Computed values

At the DFT-LDA level, wurtzite GaN with charge-compensating vacancies on 4.17% of cation sites and 4.17% of N sites (stress-free Ga46N46 supercell, lowest-barrier unconstrained polarization reversal pathway found in 48 f.u.) (remark: not checked against measurements) shows an energy barrier for polarization reversal of 88.6 meV per formula unit.
According to DFT (PBEsol), polar orthorhombic HfO2 (space group Pca2₁) ((011) film biaxially strained by -2%, P reversal in 32 f.u., lowest path found, path unconstrained) (remark: not checked against measurements; the path passes a structure below both polar states) has an energy barrier for polarization reversal of 23.5 meV per formula unit.
At the r2SCAN+rVV10 level, wurtzite-type GaN with magnesium substituted on 12.5% and zirconium on 12.5% of the cation sites (σ = 0, Ga36Mg6Zr6N48 SQS (one configuration), lowest path found for P reversal of 48 f.u., no constraint on the path) (remark: not checked against measurements) shows an energy barrier for polarization reversal of 87.7 meV per formula unit.
At the r2SCAN+rVV10 level, polar orthorhombic (Pca21) ZrO2 with Ge on 6.25% of the cation sites ((001) film at +2% biaxial strain, one quasi-random Zr30Ge2O64 cell, lowest unconstrained path found for polarization reversal in 32 formula units) (remark: not checked against measurements; the path passes a structure below both polar states; its saddle is one of uniform reversal) shows an energy barrier for polarization reversal of 0.8 meV per formula unit.